First-principles data

r2SCAN meta-GGA run on In-Ga-O in the amorphous phase (In:Ga at. ratio 1:2), Ga atom (bonded to 5 O; to 6 O without the defect; 2.10 Å from the defect) at an O vacancy (charge 0; the missing O was bonded to 2 In and 2 Ga; nearest metals In at 1.8 Å, Ga at 2.1 Å, Ga at 2.1 Å, In at 2.6 Å and Ga at 3.3 Å) (remark: such values missed their lab check; a learned potential made the glass) finished: quadrupole coupling C_Q of ⁷¹Ga = -20.2 MHz, field-gradient asymmetry η = 0.70
a collision-limit estimate on CCSD(T)//PBE0-D3(BJ) run on gas-phase reaction PtI2 → PtI + I (remark: not checked against measurements; spin-orbit coupling is treated only roughly; a large T1 diagnostic; the program warned about an electronic state) finished: log10 of an upper bound on the high-pressure rate constant in s⁻¹ (200 °C) = -8.5, log10 of an upper bound on the high-pressure rate constant in s⁻¹ (300 °C) = -4.1, log10 of an upper bound on the high-pressure rate constant in s⁻¹ (400 °C) = -0.9
transition-state theory with Eckart tunneling on PBE0-D3(BJ)//ωB97X-D3(BJ) run on the gas-phase protolysis RhCp(CO)2 + CH3CH2OH → Rh(CH3CH2O)(CO)2 + CpH (remark: the same calculation in ωB97M-V missed its lab check on rates) finished: log10 of the rate constant in cm³ molecule⁻¹ s⁻¹ (100 °C, high-pressure limit) = -30.3, log10 of the rate constant in cm³ molecule⁻¹ s⁻¹ (200 °C, high-pressure limit) = -26.2, log10 of the rate constant in cm³ molecule⁻¹ s⁻¹ (300 °C, high-pressure limit) = -24.1, log10 of the rate constant in cm³ molecule⁻¹ s⁻¹ (400 °C, high-pressure limit) = -22.7
r²SCAN on HSE06 geometries run on tetragonal TiSrO3, gold-for-titanium substitution, charge -2, spin 1/2, about C1 symmetry, nucleus: Au with 6 O at 2.09 to 2.33 Å, part of the defect and with the most spin (remark: transition-metal guests' couplings missed their lab check; this charge is never the stable one; some of the distortion may be the host's own; the orbital term is left out, and may be large) finished: isotropic ¹⁹⁷Au hyperfine coupling a = -161 MHz, axial ¹⁹⁷Au hyperfine coupling b (A∥ = a + 2b) = -23.5 MHz
PW6B95-D3(BJ)//ωB97X-D3(BJ) run on product complex (PC) for the ligand exchange RhCl3(g) + In(CH3)3(g) → Rh(CH3)Cl2(g) + In(CH3)2Cl(g), singlet (remark: not checked against measurements; a ground state's spin is unsure) finished: enthalpy at 298 K relative to the separated reactants = -308.4 kJ/mol
rev-vdW-DF2 run on bare β-Mo2N(001), ordered monolayer of the amine C8H19N (R-NH2 → RNH2*, R = octyl), 5.54 molecules per nm², 1 per cell (remark: not checked against measurements; r2SCAN+rVV10's magnetism here may be an artefact; the uncoated surface has a lower, rebuilt form) finished: reaction energy per molecule (from the uncoated surface and the gas, negative if favourable) = -1.63 eV, reaction energy per area (from the uncoated surface and the gas, negative if favourable) = -9.0 eV/nm²
transition-state theory with Eckart tunneling on PBE0-D3(BJ)//ωB97X-D3(BJ) run on metathesis reaction HfI4 + In(CH3)3 → Hf(CH3)I3 + In(CH3)2I in the gas phase (remark: not checked against measurements; overstated, as the saddle lies below the reactants) finished: log10 of the rate constant in cm³ molecule⁻¹ s⁻¹ (100 °C, high-pressure limit) = -13.3, log10 of the rate constant in cm³ molecule⁻¹ s⁻¹ (200 °C, high-pressure limit) = -13.7, log10 of the rate constant in cm³ molecule⁻¹ s⁻¹ (300 °C, high-pressure limit) = -14.0, log10 of the rate constant in cm³ molecule⁻¹ s⁻¹ (400 °C, high-pressure limit) = -14.1
r²SCAN on HSE06 geometries run on InGaZnO4 (P2/m), W on In's site next to a vacancy of In, Ga and Zn ordered in rows, charge -1, spin 1/2, on the In site with 6 O at a mean 2.19 Å and the In site with 6 O at a mean 2.19 Å, about C1 symmetry, nucleus: O with 1 W at 2.03 Å, 1 Zn at 2.03 Å and 2 In at 2.21 to 2.27 Å, 2.03 Å from the atom with the most spin (remark: sensitive to the k-mesh) finished: quadrupole coupling eQVzz/h of ¹⁷O = -0.93 MHz, net spin on the atom (in its Voronoi cell) = 0.050 electrons
rev-vdW-DF2 run on the reaction CH3CH(CH3)OH* → CH3CH(CH3)O* + H* on Ru(0001) precovered with 0.6 cymene per nm², 1.59 nm² cell, cymene: p-cymene (remark: this method missed its lab check on clean surfaces' barriers; the clean surface's cell may differ in width) finished: energy of the transition state less that on the clean surface, both relative to the gas = 0.02 eV
LAK on r²SCAN geometries run on ZnSe (F-43m) with N on 1.56% of the Se sites (3.4×10²⁰ cm⁻³), periodic array of neutral dopants, at the undoped r2SCAN lattice, no spin-orbit coupling (remark: not checked against measurements) finished: band velocity relative to the undoped band's (corrected for the array's band folding, at the Fermi surface) = 0.96, spectral weight kept by the unfolded band (at the Fermi surface) = 96 %, share of the band on N (at the Fermi surface) = 2.4 %, share of the band on the replaced atom before doping (at the Fermi surface) = 1.2 %
r²SCAN ΔSCF on r²SCAN+rVV10 geometries run on Si0.5Ge0.5(100)(2×1) surface with one chlorine atom bonded to each end of every dimer, C atom (in CH3; bonded to 3 H, and to Si of the surface) of reacted AlMe3 (split into C2H6AlCl (with Cl from the slab, on Cl) and CH3 (on Si)), coverage 0.82 per nm² (remark: not checked against measurements; one random arrangement of the alloy; other products may be lower) finished: core-level C 1s binding-energy shift (relative to C bonded to 3 H and Al in gaseous AlMe3) = -0.27 eV, initial-state part of the C 1s shift (relative to C bonded to 3 H and Al in gaseous AlMe3) = 1.81 eV, final-state (screening) part of the C 1s shift (relative to C bonded to 3 H and Al in gaseous AlMe3) = -2.08 eV
DD-RSH-CAM run on InAlP2 (indium aluminum phosphide) (P-4m2, No. 115), manganese-for-aluminum substitution finished: distance from the Mn atom to its nearest neighbour, P (charge 0) = 2.49 Å, displacement of the Mn atom from the lattice site (charge 0) = 0.02 Å, distance from the Mn atom to its nearest neighbour, P (charge -1) = 2.50 Å, displacement of the Mn atom from the lattice site (charge -1) = 0.00 Å
HSE06 hybrid DFT run on Ni_PtV_Se defect pair in a free-standing 1T-PtSe2 monolayer (remark: such sites, shapes and spins missed their lab check) finished: net spin moment (charge +1) = 1 μB, distance from the Ni atom to its nearest neighbour, Se (charge +1) = 2.39 Å, Bader charge of the Ni atom (charge +1) = 0.56 e, distance from the Ni atom to its nearest neighbour, Se (charge 0) = 2.39 Å, Bader charge of the Ni atom (charge 0) = 0.58 e, distance from the Ni atom to its nearest neighbour, Se (charge -1) = 2.38 Å
RPBE//rev-vdW-DF2 run on SiH3N(CH3)2 on Si-terminated C54 TiSi2(111) with a preadsorbed bromine density of 8.8 × 10¹⁴ atoms/cm², 1.36 nm² cell (remark: the same calculation in rev-vdW-DF2 missed its lab check on clean surfaces; the surface itself rearranges; an adsorbed state may be short-lived; it may split as it lands; the layer has a lower arrangement that the search missed; may include a further rebuilding of the surface; the layer is metastable; it binds differently on the clean surface) finished: change in adsorption energy from the clean surface (positive if weaker) = 0.23 eV
rev-vdW-DF2 run on reaction SiH2I2* → SiHI2* + H* on Si-terminated MnP-type RhSi(011) (axes b < a < c) precovered with 12.6 Si per nm², 1.58 nm² cell (remark: this method missed its lab check on clean surfaces' barriers; the search may have missed a lower arrangement of the layer; it binds differently on the clean surface; the clean surface's value is doubtful) finished: energy of the transition state less that on the clean surface, both relative to the gas = 0.38 eV
r2SCAN meta-GGA run on In-Ga-O in the amorphous phase (In:Ga at. ratio 1:1), O atom (bonded to 3 In and 1 Ga; 2.49 Å from the defect) at an O vacancy holding one H (charge -1; as H on metal; the missing O was bonded to 3 In and 1 Ga; nearest metals In at 1.6 Å, Ga at 1.7 Å, In at 2.4 Å, In at 2.4 Å and Ga at 3.6 Å) (remark: not checked against measurements; a learned potential made the glass; metals trap two of the electrons, and in HSE06 such forms are almost never as stable as charge +1; without the cell's charged background, about 0.2 eV higher per unit of positive charge; with the core hole its sign may differ) finished: initial-state O 1s binding-energy shift (relative to its element's mean in the defect-free film) = 0.41 eV, initial-state O 1s binding-energy shift (relative to the same atom without the defect) = -0.23 eV
r²SCAN+rVV10 run on isolated slab with 8 metal-atom layers built from bulk P21/c ZrO2 in the (101) orientation, with 2 H2O taken up on each face per 42 Å² cell (remark: not checked against measurements; sensitive to the arrangement of H; the k-mesh can miss a band edge) finished: electron affinity (from the bulk band edge, mean of both faces) = 2.98 eV
r²SCAN-D4/SMD//B3LYP-D4 run on aqueous cleavage of the Si-C bond of Si(OH)2F-CH2SiH3 (a cluster model of SiC or SiCO) by F⁻ with NH4⁺, 3 further explicit waters, etchant at 1 mol/L, its parts already together, associative path (remark: this method missed its lab check) finished: Gibbs energy of the reactant complex relative to the separated reactants (25 °C) = 0.1 kJ/mol, Gibbs energy of the first transition state relative to the separated reactants (Si-F forms, 25 °C) = 25.0 kJ/mol, Gibbs energy of the intermediate relative to the separated reactants (adduct, 25 °C) = 13.4 kJ/mol, Gibbs energy of the second transition state relative to the separated reactants (Si-C breaks and H transfer, 25 °C) = 139.2 kJ/mol, Gibbs energy of the product complex relative to the separated reactants (25 °C) = -80.8 kJ/mol
r2SCAN meta-GGA run on Sc-Al compound ScAl (Pm-3m, No. 221), calcium-for-aluminum substitution (remark: not checked against measurements) finished: solution energy (against bulk Ca and bulk Al) = 2.19 eV
HSE06 hybrid DFT run on ZrSiO4 (I4_1/amd, No. 141), hydrogen at an interstitial site, charge 0, spin 1/2, about C1 symmetry, nucleus: O with 1 Si at 1.61 Å and 2 Zr at 2.21 to 2.22 Å, 2.22 Å from the atom with the most spin (remark: this charge is never the stable one) finished: isotropic ¹⁷O hyperfine coupling a = 5.78 MHz, axial ¹⁷O hyperfine coupling b (A∥ = a + 2b) = -1.77 MHz, net spin on the atom (in its Voronoi cell) = 0.035 electrons, net s spin on the atom (in its PAW sphere) = -0.001 electrons, net p spin on the atom (in its PAW sphere) = 0.002 electrons
rev-vdW-DF2 run on reaction Ni(iPr-dad)* → Ni(CH3CH(CH3)NCHCHNC(CH3)CH3)* + H* on Ni/Si-terminated NiSi(010) (axes b < a < c), iPr-dad: 1,4-diisopropyl-1,4-diazabutadiene (remark: this method puts whole depositions too far uphill; the surface itself rearranges) finished: reaction energy (each species adsorbed separately) = -0.28 eV
r²SCAN+rVV10 run on ethyl mercaptan (C2H5SH) on a bare (110)-oriented GaSb substrate, coverage 0.63 per nm², intact finished: deformation energy of the surface = 0.14 eV, deformation energy of the adsorbate = 0.01 eV, interaction energy of the deformed adsorbate and surface = -1.13 eV, nonlocal dispersion term of the adsorption energy = -0.26 eV
r²SCAN+rVV10 run on t-phase (P42/nmc) ZrO2(100) capacitor with shorted top and bottom Ni(001) electrodes, 8 cation planes thick, clamped to the polar phase's lattice, pseudocubic indices, fourfold axis in the plane along the polar phase's long axis, fcc Ni strained to fit the film, abrupt single-domain model, planes counted from an interface, mean of both sides (remark: not checked against measurements) finished: mean cation Bader charge in cation plane 1 = 2.49 e, mean cation Bader charge in cation plane 2 = 2.68 e, mean cation Bader charge in cation plane 3 = 2.68 e, mean cation Bader charge in cation plane 4 = 2.68 e
r2SCAN meta-GGA run on In-Zn-O in the amorphous phase (In:Zn at. ratio 2:1), O atom (bonded to 3 In and 1 Zn at 2.05 to 2.26 Å), defect-free, quenched sample 7 (remark: such values missed their lab check; a learned potential made the glass) finished: quadrupole coupling C_Q of ¹⁷O = 3.54 MHz, field-gradient asymmetry η = 0.38